Within hybrid DFT (HSE06), BaNbS₃ (Pm3̄m) (+1% biaxial strain parallel to (001)) is found to have a volume per atom of 23.1 Å³ per atom.